Simulation summary

Ni₈PtSi₃ [P1], long dopant–dopant distance
functional: r²SCAN+SOC
mean density of states in a window of roughly ±0.4 eV centred on EF: 0.675 states/eV per atom